Formula & Case & Method & Remark & Distance of the departing oxygen atom from the attacked magnesium atom [angstrom] & Distance from the molecule-derived N to the attacked Mg site [angstrom] & r(N_mol···H_transferred) [angstrom] & d(O_leaving–H_transferred) [angstrom] \\
\hline
amorphous CaMgSi$_2$O$_6$ network & reaction Mg-O + NH3 → Mg-NH2 + H-O of one molecule with one Mg-O bond, at one 1.96 Å bond picked as typical, with the attacked Mg bonded to 4 O, and the leaving O to 1 Si, 1 Mg and 1 Ca at angles of 104° and 127° to the bond, in the product & r2SCAN+rVV10 & a learned potential made the glass; other bonds change too; the attacked bond doesn't fully break & 2.11 & 2.09 & 2.77 & 1.01 \\